Simulation summary

We ran PBEsol on Y3RuGa3Ge2 (P-62m) and found that its K0 is 96 GPa.
We ran PET-MAD-S 1.6 (machine-learned potential) on Cu4Al4Se7S (Imm2) and found that its K0 is 69 GPa.
When FeCo2Nb (P4/mmm, no. 123) is calculated with PBEsol (remark: not the ground state), the K0 is 214 GPa.
We ran PBEsol on Sn2In4FeSc2 (I4/mmm, no. 139) and found that its K0 is 77 GPa.
When Sr3Bi2O4Te2 (R-3m) is calculated with SevenNet-l3i5+D3(BJ) (machine-learned potential), the K0 is 65 GPa.
When Ni3Sn (Pm-3m) (on the lattice of Ni3Fe) is calculated with PBEsol, the K0 is 389 GPa.
We ran PBEsol on PtRh2V3 (P4/mmm, no. 123) and found that its K0 is 262 GPa.
We ran PBEsol on AlIr2Sc (Fm-3m, no. 225) and found that its K0 is 214 GPa.